Calculated properties

Q: What does r²SCAN+rVV10 give for Ge substituting for Al in tau-manganese aluminum (1 of 16 replaced) (remark: doubtful)?
A: The net spin moment of the cell is 43.28 μB.

Task: estimate the WC result for Ti substituting for Mg in wurtzite magnesium telluride (1 of 24 replaced).
Answer: net spin moment of the cell 2 μB and largest spin moment on one atom 1.767 μB

Task: estimate the DFT-HSE06 result for vanadium substituting for Ti (site 1 of 2) in 6H-barium titanate (1 of 6 replaced).
Answer: net spin moment of the cell 1 μB and largest spin moment on one atom 0.858 μB

Q: What does DFT-r2SCAN give for C substituting for Ni in nickel orthosilicate spinel (1 of 16 replaced)?
A: The net spin moment of the cell is 30 μB and the largest spin moment on one atom is 1.690 μB.

Q: What does r²SCAN+D3(BJ) give for In substituting for Hf in SrHfO3 (Pnma) (1 in 8)?
A: The net spin moment of the cell is 1 μB and the largest spin moment on one atom is 0.122 μB.

Q: What does DFT-r2SCAN give for O substituting for F (6-fold site) in K2ZnF4 (I4/mmm) (1 in 20)?
A: The net spin moment of the cell is 1 μB and the largest spin moment on one atom is 0.829 μB.

Q: What does DFT-PBEsol give for C substituting for N (4-fold site) in NaLi₂H₃N₂ (No. 6) (1 of 8 replaced)?
A: The net spin moment of the cell is 1 μB and the largest spin moment on one atom is 0.161 μB.

Q: What does SCAN+rVV10 give for Pb substituting for In in InGaSeTe (No. 186) (1 of 8 replaced) (remark: doubtful: the moment doesn't fit the electron count, so bands are partly filled on this k-mesh)?
A: The net spin moment of the cell is 0.555 μB and the largest spin moment on one atom is 0.084 μB.

Q: What does r²SCAN+D3(BJ) give for the neutral I vacancy (site 2 of 2) in silver iodide (No. 186) (32-atom simulation cell) (remark: doubtful: the moment doesn't fit the electron count, so bands are partly filled on this k-mesh)?
A: The net spin moment of the cell is 0.778 μB and the largest spin moment on one atom is 0.083 μB.

Task: estimate the AM05 result for Fe substituting for Mg in wurtz-stannite MgCu₂SiSe₄ (1 of 8 replaced).
Answer: net spin moment of the cell 4 μB and largest spin moment on one atom 3.370 μB

Q: What does DFT-PBEsol give for Ge substituting for In in Li₂InAlSe₄ (No. 121) (1 of 4 replaced) (remark: doubtful)?
A: The net spin moment of the cell is 0.107 μB and the largest spin moment on one atom is 0.020 μB.

Q: What does DFT-PBEsol give for As substituting for S (next to 2 Hf and 1 Sn) in HfSnS₄ (No. 12) (1 of 24 replaced) (remark: doubtful: the moment doesn't fit the electron count, so bands are partly filled on this k-mesh)?
A: The net spin moment of the cell is 1.36 μB and the largest spin moment on one atom is 0.741 μB.

Task: estimate the PBEsol+U result for N substituting for O (site 2 of 3) in Li₂FeAlO₄ (No. 31) (1 of 16 replaced).
Answer: net spin moment of the cell 19 μB and largest spin moment on one atom 4.058 μB

Task: estimate the DFT-PBEsol result for a neutral interstitial H atom in sodium trithiophosphate (No. 36) (32-atom simulation cell).
Answer: net spin moment of the cell 1 μB and largest spin moment on one atom 0.117 μB

Task: estimate the DFT-PBEsol result for a neutral Zn-on-Cr antisite in MnZnCr₄S₈ (No. 216) (28-atom simulation cell) (remark: doubtful: the moment doesn't fit the electron count, so bands are partly filled on this k-mesh).
Answer: net spin moment of the cell 11.08 μB and largest spin moment on one atom 3.614 μB

Q: What does DFT-PBEsol give for Fe substituting for Cu in SrCu₂O₂ (No. 141) (1 of 12 replaced)?
A: The net spin moment of the cell is 3 μB and the largest spin moment on one atom is 2.547 μB.